First-principles data

Formula  Space group  Functional  Bulk modulus [GPa]
HgIn₄As₄Se  R3m  r2SCAN+rVV10  58
Zn₂SeS  R3m  DFT (r2SCAN)  71
SmZn₅  P6/mmm  DFT (r2SCAN)  90
BaMgAl₂Si  Imm2  DFT (r2SCAN)  53
BaMg11Au  C2/m  DFT (r2SCAN)  39
Mg₄Ag₃Al  P4/mmm  DFT (r2SCAN)  66
SrAlSiH  P3m1  DFT (r2SCAN)  56
MgP4  P41212  DFT (r2SCAN)  63
Co₂FeAl  P4/mmm  DFT (r2SCAN)  202
La2Sc2Sn2O  I4/mmm  DFT (r2SCAN)  75
La₂Ir₄Sn₃Sb  P-4m2  DFT (r2SCAN)  138
Ca₆AsP₂N  P2₁/c  DFT (r2SCAN)  52
Nb₃Ru₃Pd₂  Pmmm  DFT (r2SCAN)  239
AlAsSe3  C2/m  r2SCAN+rVV10  22
TiNiPdIn  F-43m  DFT (r2SCAN)  159
Sc₅HfIn₆  Immm  DFT (r2SCAN)  77